At the DFT (PBEsol) level, polar orthorhombic zirconium oxide ((100)-plane biaxial strain: +3%) shows a calculated band-gap energy of 3.47 eV. In experiments on unstrained ZrO2 (phase not stated), the band gap is 5.8 eV. At the PBE0@PBE level, ordered Ge1.5Si1.5N4 (P-6, No. 174) ((11-20)-plane biaxial strain: +2.4%) shows a calculated lowest direct bandgap of 4.786 eV.